Computed values

Within r2SCAN+rVV10, PtTi₂Te₄ (space group Cm, no. 8) (remark: the magnetic order is undecided) is found to have a largest atomic moment of 0.50 μB, a magnetisation of 0.01 T, a size of the spin polarisation at Fermi level of 6 % and a lead of parallel spins over the best other order of 3 meV per magnetic atom.